Formula & Symmetry & Case & Functional & Volume [Å³/atom] \\
\hline
Li$_{7}$Mn$_{5}$O$_{12}$ & No. 10 & under biaxial strain of -1% in the (100) plane & MACE-MPA-0 (machine-learned potential) & 9 \\